First-principles data

initially bare Al(111), after adsorbing 1.2 Br per nm², reaction 1/2 Br2(g) → Br(surface), 0.83 nm² cell; r2SCAN+rVV10 (remark: this method missed its lab check); mean reaction energy (from zero up to this coverage) -1.90 eV
the bcc Mo(110) / 21.4 O atoms per nm² / bcc Mo(110) junction, listed from the bottom up, close-packed rows parallel; r²SCAN (remark: this method missed its lab check; an idealized interface; the parted faces rebuild; a lower structure may exist); work of separation (at the weakest cut) 1.58 J/m²
clean Cu(111), reaction [CH3S]* + HfCl4 → Cl* + [CH3S]HfCl3 at a full inhibitor layer of methanethiol (bound by MeSH → CH3S* + ½ H2; 6.1 per nm²), 1.48 nm² periodic slab model; rev-vdW-DF2//r2SCAN+rVV10 (remark: not checked against measurements; the separated products may be too high); reaction energy (from the separated reactants to the separated products) 0.81 eV
Ca-substituted perovskite SrTiO3 (4 Ca on Sr sites per 8 formula units), one quasi-random cell, (001) film at -3% biaxial strain, space group P42mc, pseudocubic axes a ≤ b; DFT-LDA (remark: not checked against measurements; the perovskite cell's tilts and polarity may come from its cation order; for one orientation of the dopants); mean bond angle at the anions that join octahedra 158.1 degrees
isolated He⁰–In⁰ atom pair, lowest state found, head-on (180° c.m. scattering), c.m. energies; scalar-relativistic CCSD(T) (remark: not checked against measurements); distance of closest approach (at 1000 eV) 0.2809 Å; distance of closest approach (at 3000 eV) 0.1587 Å
otherwise H-covered Si(110), band of the Si-H stretch of SiH3 bonded to Ge (one mode per cell) at the reacting site before the step SiH3* → SiH* + H2(g) (at two bonded surface atoms (Ge-SiH3 and Ge-H)), 1.3 nm² cell; rev-vdW-DF2 (remark: not checked against measurements); infrared intensity (per cell, field normal to the surface) 0.0 km/mol
hydroxylated m-HfO2(-111) slab with 2.3 singly coordinated and 2.3 bridge-bonded OH groups per nm² of surface, surface Hf atom (bonded to 6 O, and to N of the adsorbate; 1.8 Å below the adsorbate-free surface's top heavy atom; one of 2 alike) beside the adsorbed product of the step O-H* + HfCp(NMe2)3 → O-Hf(NMe2)3* + CpH, adsorbed at a surface density of 0.76 × 10¹⁴ per cm²; PBEsol ΔSCF on r2SCAN+rVV10 geometries (remark: its lab check passed, but had no case like this; its calibration, in a metal, may not carry over; the product may have lower forms; less sure for a transition metal in a compound); core-level Hf 4f7/2 binding energy (from the vacuum level of the adsorbate-free surface, calibrated to one measured line) 20.92 eV
(Y, Ce)-codoped Hf0.5Zr0.5O2 in the antipolar Pbca structure (12.5% and 6.25% cation substitution, respectively, with compensating vacancies at 3.12% of O sites), 0 GPa, Hf13Zr13Y4Ce2O62 quasirandom supercell, single configuration; r2SCAN+rVV10; effective coordination number of Ce 6.4; mean bond length of Ce 2.274 Å; effective coordination number of O 3.4; mean bond length of O 2.155 Å
clean NiSi(010) slab (Miller indices referred to the Pnma cell with b shortest), surface Ni atom (bonded to H and 4 Si, and to Si of the adsorbate; 0.1 Å above the adsorbate-free surface's top heavy atom) beside reacted SiH3 (split into SiH2 (on Ni and Si) and H (on Si)), adsorbed at a surface density of 0.89 × 10¹⁴ per cm²; RPBE ΔSCF on r2SCAN+rVV10 geometries (remark: its lab check passed, but had no case like this; the thin slab distorts; the surface is metastable, as it has a lower form; other products may be lower); core-level Ni 2p3/2 binding-energy shift (relative to the substrate's own line) -0.68 eV
free-standing h-BN monolayer with an Na adatom; rev-vdW-DF2 (remark: a further charge may be stable); most stable charge with Fermi level in mid gap 0.00 e
electron-induced dipolar dissociation (DD) of an isolated TeI molecule into Te⁺ and I⁻; PBE0-D3(BJ)//ωB97X-D3(BJ) (remark: not checked against measurements); thermochemical threshold energy at 0 K 7.95 eV
amorphous oxide of Ga and Zn in the atomic ratio 1:5, O atom (of a hydroxyl; neighbours Ga at 1.89 Å (which has 4 O), Zn at 1.96 Å (4 O); H at 0.988 Å; 0.99 Å from the defect) at interstitial H (charge +1; as a hydroxyl; nearest metals Ga at 2.3 Å, Zn at 2.6 Å, Ga at 2.7 Å, Zn at 2.9 Å and Zn at 3.1 Å); HSE06 on r2SCAN geometries (remark: such values missed their lab check; a learned potential made the glass); quadrupole coupling C_Q of ¹⁷O -5.67 MHz; field-gradient asymmetry η 0.86